Calculated properties

Task: estimate the r²SCAN result for B on W's site in amorphous W39Si23N38 (mean over sites) (remark: not checked against measurements; a learned potential made the glass).
Answer: substitution energy (against bulk B and bulk W) 0.58 eV